Calculations on TlAuPaTe$_3$ [P2$_1$/m] with r2SCAN+rVV10 yield a magnitude of the Pa spin magnetic moment with spin-orbit coupling of 0.79 Bohr magnetons. With DFT-r2SCAN, we obtain for HfVAl$_2$ [P4/mmm] a magnitude of the Hf spin magnetic moment with spin-orbit coupling of 0.24 Bohr magnetons and a magnitude of the V spin magnetic moment with spin-orbit coupling of 1.42 Bohr magnetons. Calculations on MgHf$_2$ZrIr$_4$ [R$\bar{3}$m] with DFT-r2SCAN yield a magnitude of the Ir spin magnetic moment with spin-orbit coupling of 0.33 Bohr magnetons and a net spin moment with SOC of 1.32 μB per formula unit. With r2SCAN+U+rVV10, we obtain for AgCu$_2$PuCl$_8$ [P$\bar{1}$] a magnitude of the Cu spin magnetic moment with spin-orbit coupling of 0.28 Bohr magnetons, a magnitude of the Pu spin magnetic moment with spin-orbit coupling of 3.70 Bohr magnetons and a net spin moment with SOC of 0.99 μB per formula unit. Calculations on FrZnVP$_6$O$_{18}$ [P1] with r2SCAN+U yield a magnitude of the V spin magnetic moment with spin-orbit coupling of 1.57 Bohr magnetons and a net spin moment with SOC of 2.00 μB per formula unit. Calculations on PuHgInSb [Pmmm] with r2SCAN+rVV10 yield a magnitude of the Pu spin magnetic moment with spin-orbit coupling of 4.96 Bohr magnetons. With DFT-r2SCAN, we obtain for YIrO$_4$ [P2$_1$/c] a magnitude of the Ir spin magnetic moment with spin-orbit coupling of 0.57 Bohr magnetons. With r2SCAN+rVV10, we obtain for Tl3YU2Se6 [C2/m] a magnitude of the U spin magnetic moment with spin-orbit coupling of 2.47 Bohr magnetons. Calculations on Tl$_2$RuBr$_6$ [P4/mnc] with r2SCAN+rVV10 yield a magnitude of the Ru spin magnetic moment with spin-orbit coupling of 1.31 Bohr magnetons. Calculations on TaFe$_2$B$_2$ [I4/mmm] with DFT-r2SCAN yield a magnitude of the Fe spin magnetic moment with spin-orbit coupling of 2.18 Bohr magnetons and a net spin moment with SOC of 4.34 μB per formula unit. Calculations on ordered VI$_{0.5}$Cl$_{2.5}$ [P1] with r2SCAN+U+rVV10 yield a magnitude of the V spin magnetic moment with spin-orbit coupling of 1.71 Bohr magnetons. Calculations on Na$_2$UTiS$_4$ [P2/m] with DFT-r2SCAN yield a magnitude of the U spin magnetic moment with spin-orbit coupling of 2.02 Bohr magnetons and a magnitude of the Ti spin magnetic moment with spin-orbit coupling of 1.20 Bohr magnetons. With r2SCAN+U+rVV10, we obtain for W$_2$NCl$_8$ [P$\bar{1}$] a magnitude of the W spin magnetic moment with spin-orbit coupling of 0.25 Bohr magnetons, a magnitude of the N spin magnetic moment with spin-orbit coupling of 0.22 Bohr magnetons and a net spin moment with SOC of 0.97 μB per formula unit. With r2SCAN+U+rVV10, we obtain for Tl$_2$CaFeCl$_6$ [P2$_1$/c] a magnitude of the Fe spin magnetic moment with spin-orbit coupling of 3.61 Bohr magnetons. With DFT-r2SCAN, we obtain for MnAu$_3$Ga [Cmcm] a magnitude of the Mn spin magnetic moment with spin-orbit coupling of 4.17 Bohr magnetons. With DFT-r2SCAN, we obtain for CoIr$_5$Ga$_4$ [P4/mmm] a magnitude of the Co spin magnetic moment with spin-orbit coupling of 2.15 Bohr magnetons and a net spin moment with SOC of 2.72 μB per formula unit.